Q: What does r2SCAN molecular dynamics give for a primary O recoil in SiO2 (silica) (α-quartz structure, bonded to 2 Si, 180-atom cell at 0 K, kicked about 3° off the line of one of its bonds, towards that neighbour, 3° from pointing at a bonded neighbour, 71° from the c axis, on a line that passes 0.1 Å from the Si atom 1.6 Å ahead)?
A: The farthest excursion of the struck atom (after a recoil of 11.9 eV) is 0.50 Å, the farthest excursion of the struck atom (after a recoil of 14.3 eV) is 0.65 Å, the farthest excursion of the struck atom (after a recoil of 17.2 eV) is 0.83 Å, the farthest excursion of the struck atom (after a recoil of 20.6 eV) is 0.99 Å, the farthest excursion of the struck atom (after a recoil of 24.8 eV) is 1.16 Å and the farthest excursion of the struck atom (after a recoil of 29.7 eV) is 1.32 Å.

Task: estimate the r2SCAN molecular dynamics result for a primary Al recoil in AlAs (aluminum arsenide) [F-43m, no. 216] (bonded to 4 As, 144-atom cell at 0 K, kicked along [-1 -0.72 0.65], 11° from pointing at a bonded neighbour, on a line that passes 0.5 Å from the As atom 2.4 Å ahead).
Answer: farthest excursion of the struck atom (after a recoil of 20.6 eV) 4.79 Å, farthest excursion of the struck atom (after a recoil of 22.6 eV) 2.90 Å and farthest excursion of the struck atom (after a recoil of 24.8 eV) 3.00 Å